First-principles data

[MACE-MPA-0 (machine-learned potential)] B2CoMnNi2 (space group Fmm2): lowest optical phonon at the zone centre (negative if imaginary) = 61.19 cm⁻¹
[PBEsol] Al2As5Ga2In (space group I-4m2): lowest optical phonon at the zone centre (negative if imaginary) = 49.13 cm⁻¹